cubic GaP, complex of tellurium replacing phosphorus and a phosphorus vacancy, charge 0 by r2SCAN meta-GGA (remark: such values missed their lab check, which had only other elements; one k-point can split like atoms by about 0.3 eV) => initial-state chemical shift of the P 2p binding energy with respect to the defect-free host, averaged over 2 atoms located 4.0 Å from the center of the defect 0.08 eV, Ga 2p XPS binding energy shift from the pristine host (initial-state approximation, one atom 4.3 Å away from the defect center) 0.38 eV, initial-state chemical shift of the P 2p binding energy with respect to the defect-free host, averaged over 3 atoms located 5.0 Å from the center of the defect -0.13 eV, P 2p XPS binding energy shift from the pristine host (initial-state approximation, one atom 5.4 Å away from the defect center) 0.10 eV, Ga 2p XPS binding energy shift from the pristine host (initial-state approximation, one atom 5.6 Å away from the defect center) -0.20 eV
cubic InP (F-43m, No. 216), complex of boron replacing indium and a hydrogen interstitial defect, charge -1 by r2SCAN meta-GGA (remark: such values missed their lab check, which had only other elements; one k-point can split like atoms by about 0.3 eV) => initial-state chemical shift of the P 2p binding energy with respect to the defect-free host, averaged over 3 atoms located 2.1 Å from the center of the defect -0.02 eV, initial-state chemical shift of the In 3d binding energy with respect to the defect-free host, averaged over 3 atoms located 3.3 Å from the center of the defect -0.30 eV, P 2p XPS binding energy shift from the pristine host (initial-state approximation, one atom 3.4 Å away from the defect center) -0.83 eV, initial-state chemical shift of the P 2p binding energy with respect to the defect-free host, averaged over 3 atoms located 3.9 Å from the center of the defect -0.28 eV, initial-state chemical shift of the In 3d binding energy with respect to the defect-free host, averaged over 4 atoms located 4.2 Å from the center of the defect -0.07 eV, initial-state chemical shift of the In 3d binding energy with respect to the defect-free host, averaged over 3 atoms located 5.1 Å from the center of the defect -0.46 eV